Within PBE0-D3(BJ)//ωB97X-D3(BJ), gaseous RuO2H2 (name: dihydridodioxoruthenium) (remark: not checked against measurements) is found to have an adiabatic ionization energy (the cation is rearranged) of 10.14 eV, a vertical electron affinity of 1.58 eV, an adiabatic electron affinity of 2.10 eV and an anion vertical detachment energy of 2.42 eV.
An ordered monolayer of the phosphonic acid C4H11O3P (R-PO(OH)2 → RPO3* + H2, R = butyl) on (110) face of bare tungsten (grafting density 3.54 molecules/nm², 1 per simulation cell) was studied in rev-vdW-DF2, where its number of gauche bonds in the tails equals 0 per cell, its mean number of bonds to the surface equals 3 per molecule and its mean bond length from the molecule's O to the surface's W equals 2.07 Å.
a single Al adatom on Ag(111) was studied in r2SCAN+rVV10 (remark: this method missed its lab check on metal adatoms), where its adsorption energy from the free atom (negative if bound) equals -2.641 eV.
the dissociation of CF3 into CF2 and F in the gas phase was studied in PBE0-D3(BJ)//ωB97X-D3(BJ) (remark: not checked against measurements), where its bond dissociation energy at 0 K equals 3.86 eV.
The reaction C7H5O* + H2 → benzaldehyde + H* at a full inhibitor layer of benzaldehyde (bound by benzaldehyde → C7H5O* + ½ H2; 2.0 per nm²) on bare molybdenum(110) (lateral cell area: 1.54 nm²) was studied in rev-vdW-DF2//r2SCAN+rVV10 (remark: r2SCAN+rVV10 missed its lab check on layers' densities and losses), where its reaction energy (from the separated reactants to the adsorbed products) equals -0.95 eV, its reaction energy (from the separated reactants to the separated products) equals 2.67 eV and its desorption energy of the gaseous product equals 3.62 eV.
MeSO3H adsorbed on amorphous Si3N4 with 4.3 NH2 and 4.3 NH per nm² (molecular adsorbate, areal density 0.86 nm⁻²) was studied in r2SCAN+rVV10 (remark: one small patch, and a learned potential made the glass; the surface is metastable, as it has a lower form; at best metastable, as a reacted form is lower in r2SCAN+rVV10), where its deformation energy of the surface equals 0.13 eV, its deformation energy of the adsorbate equals 0.03 eV, its interaction energy of the deformed adsorbate and surface equals -0.82 eV and its nonlocal dispersion term of the adsorption energy equals -0.30 eV.
Within r2SCAN+rVV10, one N2 molecule in CH2-bridged OSG (SiCOH) with CH2 at 25% of the bridging sites (modeled as Si32C16O48H32) (transition-state geometry, one cell's bottleneck, ring composition 9 Si, 3 C, 6 O, center 0.67 Å from the nearest unperturbed host atom, shortest guest–host distance 2.25 Å (N–H)) (remark: the glass is a bond-switching model) is found to have a Bader charge of the molecule of -0.04 e, a bond length in the molecule of 1.112 Å, a largest displacement of an atom of the glass of 2.06 Å and a strain energy of the glass of 0.66 eV.
perovskite SrTiO3 with 1 La for Sr and 1 Al for Ti in 4 formula units (lowest arrangement found, (110) film at +2% biaxial strain, space group P1) was studied in r2SCAN+rVV10 (remark: not checked against measurements; for one orientation of the dopants), where its share of O in the valence band edge equals 0.97 and its share of Ti in the conduction band edge equals 0.94.
interstitial Ir in amorphous Si3N4 (energetically preferred site of each cell, arithmetic mean over cells) was studied in PBEsol on r2SCAN geometries (remark: not checked against measurements; a learned potential made the glass; the guest binds to a flaw of the glass in some cells; charge or spin leaves the guest in some cells; an electronic state is unsure; inside a band), where its transition level above valence band (+3/+2) equals -0.01 eV.
Within harmonic transition-state theory on rev-vdW-DF2, CH3C(O)CHC(CH2)O* dissociation into CH3C(O)CHCCH2* + O* on ScSi(010) (Sc/Si termination, c < a < b setting) (remark: this method missed its lab check on barriers; the program warned about an electronic state) is found to have a log10 of the forward rate constant in s⁻¹ (200 °C) of 0.2, a log10 of the forward rate constant in s⁻¹ (300 °C) of 2.4, a log10 of the forward rate constant in s⁻¹ (400 °C) of 3.9 and a log10 of the backward rate constant in s⁻¹ (300 °C, per site at unit coverages) of 0.8.
Within DFT-PBEsol, ZrO2:Ge (Pca2₁, Ge on 6.25% of cation sites) (zero stress, single Zr30Ge2O64 SQS, lowest-energy unconstrained switching path found, 32 f.u. reversed) (remark: not checked against measurements; the path passes a structure below both polar states) is found to have a switching barrier of 7.7 meV per formula unit.
a single gas-phase pair of neutral Ti and Se atoms (lowest-energy electronic solution found, head-on encounter, energy as E_CM) was studied in scalar-relativistic LDA (remark: not checked against measurements), where its distance of closest approach (at 1 eV) equals 1.639 Å, its distance of closest approach (at 3 eV) equals 1.589 Å, its distance of closest approach (at 10 eV) equals 1.467 Å, its distance of closest approach (at 30 eV) equals 1.278 Å, its distance of closest approach (at 100 eV) equals 1.019 Å and its distance of closest approach (at 300 eV) equals 0.778 Å.
Within DFT-PBEsol, antipolar orthorhombic (Pbca) ZrO2 with Sc on 6.25% of the cation sites and compensating vacancies on 1.56% of the O sites (clamped to the polar phase's (111) plane at -2% biaxial strain, in its own lowest orientation, one quasi-random Zr30Sc2O63 cell) (remark: not checked against measurements) is found to have a shortest edge of the pseudocubic cell of 4.997 Å, a middle edge of the pseudocubic cell of 5.047 Å and a longest edge of the pseudocubic cell of 5.199 Å.
An O atom (bonded to 1 In, 1 Ga and 1 Zn; 3.08 Å from the defect) at interstitial H (charge +1; as a hydroxyl; nearest metals Ga at 2.4 Å, In at 2.6 Å, In at 2.6 Å, Zn at 2.7 Å and Zn at 2.9 Å) in In-Ga-Zn oxide (amorphous, 1:3:6 metal atomic ratio) was studied in DFT-r2SCAN (remark: not checked against measurements; a learned potential made the glass; without the cell's charged background, about 0.2 eV higher per unit of positive charge; with the core hole its sign may differ), where its initial-state O 1s binding-energy shift (relative to its element's mean in the defect-free film) equals -0.16 eV and its initial-state O 1s binding-energy shift (relative to the same atom without the defect) equals 0.09 eV.
an isolated pair of neutral Cr and Bi atoms (lowest electronic state found, positive if the Bi end is positive) was studied in scalar-relativistic r2SCAN, where its dipole moment (2.2 Å apart) equals -3.10 D and its dipole moment (2.4 Å apart) equals -3.18 D.
Within ωB97M-V//PBE0-D3(BJ), the gas-phase reaction GeMe3(nBu) → GeHMe3 + C4H8 (C4H8: 1-butene) (remark: not checked against measurements) is found to have an activation enthalpy at 298 K (one step) of 376.2 kJ/mol, a Gibbs energy of activation at 298 K and 1 bar (one step) of 376 kJ/mol, a Gibbs energy of activation at 500 K and 1 bar (one step) of 375 kJ/mol and a Gibbs energy of activation at 700 K and 1 bar (one step) of 373 kJ/mol.
Within CCSD(T)//ωB97X-D3(BJ), the dissociation of CH3I into CH2I and H in the gas phase (remark: not checked against measurements) is found to have a bond dissociation energy at 0 K of 4.27 eV.
The reaction Si-H* + Ru(tmm)(CO)3 → Si-Ru(CO)3(tmm·H)* (Ru(tmm)(CO)3 = tricarbonyl(trimethylenemethane)ruthenium) on Si0.5Ge0.5(100)-(2×1):H (1 H per dimer atom) (lateral cell area: 1.22 nm²) was studied in HSE06-D3(BJ)//r2SCAN+rVV10 (remark: not checked against measurements; one random arrangement of the alloy), where its reaction energy (from the separated reactants to the adsorbed products) equals -1.04 eV.
Ni(iPr-amd)2 adsorbed on Ni/Si-terminated NiSi(111) precovered with 2.6 H per nm² (1.54 nm² cell, iPr-amd: N,N'-diisopropylacetamidinate) was studied in rev-vdW-DF2 (remark: the surface itself rearranges; the layer rearranges into a higher form than its reference, and a lower one may exist), where its net Bader charge on the adsorbate equals -1.10 e, its work function change on adsorption equals -1.21 eV and its highest harmonic wavenumber of the adsorbate equals 3100 cm-1.
the elementary step AlH(CH3)2I* + TaI4* → Ta(CH3)I4* + AlH(CH3)I* on Al-terminated Al3Ta(110) was studied in harmonic transition-state theory on RPBE//rev-vdW-DF2 (remark: a lower path, on which other bonds change too, may exist; no saddle, as the path falls straight to the products), where its log10 of the forward rate constant in s⁻¹ (200 °C, per site at unit coverages) equals -12.0, its log10 of the forward rate constant in s⁻¹ (300 °C, per site at unit coverages) equals -8.0, its log10 of the forward rate constant in s⁻¹ (400 °C, per site at unit coverages) equals -5.2 and its log10 of the backward rate constant in s⁻¹ (300 °C, per site at unit coverages) equals -0.1.
the Zr adatom on Al-terminated D023 Al3Zr(103) (bulk-terminated, minimum-surface-energy termination) was studied in DFT-PBEsol (remark: not checked against measurements; its lowest form is Zr on Al's site plus Al adatom; a lower form of the defect may exist; uses lower magnetic states in which it wasn't relaxed; this ideal face wouldn't be stable in equilibrium), where its effective formation energy (against the bulk, stoichiometric crystal at 300 °C) equals 1.03 eV.
Within DFT-r2SCAN, O_Te at the (111) CTB in cubic TeZn [F-43m, no. 216] (twinned by rotation, not reflection, net charge 0) (remark: not checked against measurements) is found to have a segregation energy (on the site nearest the fault plane, negative if bound) of -0.017 eV and a change in the fault energy per 1% of sites (estimated for a dilute random solution) of -0.3 mJ/m².
Within LAK on r2SCAN geometries, an In atom (neighbours O at 2.11, 2.12, 2.13 and 2.26 Å; nearest metal In at 3.05 Å; 2.15 Å from the defect) with the most spin in its sphere at an O vacancy (charge +1; the missing O was bonded to 2 In and 1 Ga; nearest metals In at 1.9 Å, In at 2.2 Å, Ga at 2.9 Å, Ga at 3.2 Å and Zn at 3.2 Å) in reduced-density amorphous InGaZnO4 (ρ = 5.53 g cm⁻³) (remark: not checked against measurements; a learned potential made the glass; the isotropic part lacks core polarization; this form is never the stable one in HSE06) is found to have an isotropic ¹¹⁵In hyperfine coupling of 2474 MHz, a principal ¹¹⁵In hyperfine value (smallest in size) of 2401 MHz, a principal ¹¹⁵In hyperfine value (middle in size) of 2405 MHz and a principal ¹¹⁵In hyperfine value (largest in size) of 2615 MHz.
Within r2SCAN+rVV10, SiH3(NiPr2) on clean Ta-terminated θ-TaN(0001) (coverage 1.12 per nm², reacted: split into SiC6H16N (on Ta) and H (on Ta), 1 Si-H bond opened) (remark: this method missed its lab check; the surface is metastable, as it has a lower form; other products may be lower) is found to have a reactive adsorption energy from the gas (negative if exothermic) of -5.05 eV.
the gas-phase reaction Al(C2H5)I2 → Al(C2H5)I + I was studied in a collision-limit estimate on CCSD(T)//PBE0-D3(BJ) with Lindemann falloff (remark: not checked against measurements), where its log10 of an upper bound on the rate constant in s⁻¹ (300 °C, in 100 Pa of N2) equals -14.0.
H-atom loss on electron ionization of gaseous SiH2(SH) (products: SiH(SH)⁺ + H + 2 e⁻) was studied in ωB97M-V//ωB97X-D3(BJ) (remark: not checked against measurements), where its thermochemical threshold energy at 0 K equals 10.98 eV.
Within r2SCAN-D4//ωB97X-D3(BJ), the gas-phase dissociative electron attachment e⁻ + MoCp2Br → MoCp2 + Br⁻ (remark: not checked against measurements) is found to have a thermochemical threshold energy at 0 K of -0.30 eV.
Within CCSD(T)//ωB97X-D3(BJ), the gas-phase dissociative ionization e⁻ + FeOCl2 → FeCl2⁺ + O + 2 e⁻ (remark: not checked against measurements; some of this molecule's thresholds have a large triples correction) is found to have a thermochemical threshold energy at 0 K of 12.52 eV.
Within HSE06 (relaxed in HSE06), an O vacancy capturing one H in amorphous In-Zn-O (In:Zn = 1:2) (avg. over sites) (remark: a learned potential made the glass; not checked against measurements; leaves out levels buried in the valence band, so may be too shallow; some of its traps are shallow in r2SCAN, and may ionise in a larger cell) is found to have a filled Kohn-Sham defect level relative to the conduction band minimum (charge -1) of -0.49 eV.
Within r2SCAN+rVV10, Te vacancy filled by CN in a freestanding 2H-MoTe2 monolayer (remark: such values missed their lab check) is found to have a transition level above valence band (+1/0) of 0.68 eV, a transition level below conduction band (+1/0) of 0.49 eV, a transition level relative to the vacuum level (+1/0) of -4.40 eV, a transition level above valence band (0/-1) of 1.13 eV, a transition level below conduction band (0/-1) of 0.04 eV and a transition level relative to the vacuum level (0/-1) of -3.94 eV.
orthorhombic CuSe2 (crystal structure from r2SCAN, cell edges c, a, b in order of increasing length) was studied in PBEsol + Boltzmann transport with a constant relaxation time (remark: the same calculation in r2SCAN missed its lab check on Hall coefficients for a constant mean free path), where its ordinary weak-field Hall coefficient at 295 K (negative if electron-like) (field along a) equals 1.46 ×10⁻¹⁰ m³/C, its ordinary weak-field Hall coefficient at 295 K (negative if electron-like) (field along b) equals 2.43 ×10⁻¹⁰ m³/C, its ordinary weak-field Hall coefficient at 295 K (negative if electron-like) (field along c) equals 3.51 ×10⁻¹⁰ m³/C and its ordinary weak-field Hall coefficient at 295 K (negative if electron-like) (averaged over directions) equals 2.47 ×10⁻¹⁰ m³/C.
gaseous Sb(CF3) (name: (trifluoromethyl)antimony) was studied in ωB97M-V without VV10//ωB97X-D3(BJ) (remark: not checked against measurements), where its mean static electronic polarizability equals 8.58 Å³.